When the (10-10) face of hexagonal Fe3Zr2Si (P63/mmc) (t_film = 4.3 Å) is calculated with r2SCAN+rVV10, the calculated electronic band gap is 0.00 eV.